ZrTa5 in Cmmm by r²SCAN → spectral width of the indefinite-permittivity range 0.00 eV, interband ε2 averaged over 800–2500 nm 34